Simulation summary

| Compound | System | Theory | Remark | Bonded Pt–H distance [angstrom] | Shortest Pt–Pt bond length [angstrom] | Longest Pt–Pt bond length [angstrom] |
|---|---|---|---|---|---|---|
| uncovered (111) face of platinum | surface Pt atom (bonded to H and 9 Pt; 0.1 Å above the adsorbate-free surface's top heavy atom) beside the adsorbed product of the step NH2* → NH* + H* (earlier: NH2 is adsorbed alone), surface coverage 0.94 nm⁻² | r2SCAN+rVV10 | the program warned about the relaxation's electronic state; the product may have lower forms | 1.54 | 2.74 | 2.87 |